Y5Ge4 (No. 64), r2SCAN structure, axes b < c < a
functional: GGA-PBEsol
ballistic conductance per area (across the (001) plane): 0.269 ×10¹⁵ S/m²
ballistic conductance per area (across the (100) plane): 0.0900 ×10¹⁵ S/m²
ballistic conductance per area (across the (010) plane): 0.259 ×10¹⁵ S/m²
ballistic conductance per area (across the (110) plane): 0.235 ×10¹⁵ S/m²
ballistic conductance per area (across the (101) plane): 0.248 ×10¹⁵ S/m²
ballistic conductance per area (across the (011) plane): 0.274 ×10¹⁵ S/m²

amorphous indium-zinc oxide (1:1 In:Zn), O atom (neighbours In at 2.11 Å (which has 5 O), In at 2.13 Å (6 O), In at 2.22 Å (5 O)), defect-free, quenched sample 4, 1 eV broadening, energy scale calibrated to ZnO's measured peak
functional: r2SCAN with half a core hole
remark: not checked against measurements; a learned potential made the glass
peak cross-section of the O K-edge absorption (1st of 4 peaks): 1.15 Mb
peak cross-section of the O K-edge absorption (2nd of 4 peaks): 0.91 Mb
peak cross-section of the O K-edge absorption (3rd of 4 peaks): 0.72 Mb
peak cross-section of the O K-edge absorption (4th of 4 peaks): 0.44 Mb